Calculations on Be on Ti's site in amorphous Ti47N33O20 (mean over sites) with r2SCAN (remark: a learned potential made the glass) yield a magnetic moment of Be of 0 μB and a distance from Be to its nearest atom of 1.66 Å.

Calculations on interstitial Be (Be_{i}) in Ti2AlC (P6_3/mmc) with r2SCAN yield a magnetic moment of Be of 0 μB, a relaxation volume of 3.8 Å³, a shortest Be-Al distance of 2.20 Å and a shortest Be-Ti distance of 2.81 Å.